Simulation summary

According to PET-OMat-S (machine-learned potential), NbNiAl$_{2}$ (space group I$\bar{4}$m2) has an enthalpy of formation of -0.3 eV per atom.
According to PW91, Pb$_{2}$HfSnO$_{6}$ (space group Pmm2) (remark: doubtful: it includes the strain energy of another functional's geometry) has an enthalpy of formation of -2.0 eV per atom.
At the rev-vdW-DF2 level, MoNbCN (space group P4/mmm) (remark: doubtful: it includes the strain energy of another functional's geometry) shows an enthalpy of formation of -0.5 eV per atom.
According to SevenNet-0 (machine-learned potential), SrCaNb$_{2}$O$_{6}$ (space group I$\bar{4}$2m) has an enthalpy of formation of -2.8 eV per atom.
At the PBEsol level, Fe$_{5}$Co$_{3}$PtNi (space group Amm2) shows an enthalpy of formation of 0.0 eV per atom.
At the PBE level, a sheet of TaWS$_{4}$ shows an enthalpy of formation of -0.9 eV per atom.
At the PBEsol level, ordered In$_{0.75}$Ga$_{0.25}$As (space group R3m) shows an enthalpy of formation of -0.2 eV per atom.
According to r2SCAN, Hf2Si3C3Sn2 (space group R3m) has an enthalpy of formation of 0.2 eV per atom.
At the PET-OMat-S (machine-learned potential) level, TlInClBr (space group P4mm) shows an enthalpy of formation of -0.9 eV per atom.
At the AM05 level, CoPt5GeSi5 (space group Pm) (remark: doubtful: it includes the strain energy of another functional's geometry) shows an enthalpy of formation of -0.6 eV per atom.
At the PBEsol level, ZrWAl$_{6}$ (space group C2/m) shows an enthalpy of formation of -0.3 eV per atom.
According to PBE, Si$_{7}$Ge$_{4}$Sn$_{3}$ (space group Cm) has an enthalpy of formation of 0.1 eV per atom.